LAK on r2SCAN geometries predicts that an O atom (bonded to 3 In; 3.51 Å from the defect) at an O vacancy holding one H (charge -1; as H on metal; the missing O was bonded to 3 In; nearest metals In at 2.1 Å, In at 2.4 Å, In at 2.5 Å, In at 3.2 Å and In at 3.6 Å) in amorphous In2O3 (remark: such values missed their lab check; a learned potential made the glass; it may ionize in a larger cell; metals trap two of the electrons, and in HSE06 such forms are almost never as stable as charge +1; includes a lasting rearrangement of the glass) has a quadrupole coupling C_Q of ¹⁷O of 4.20 MHz.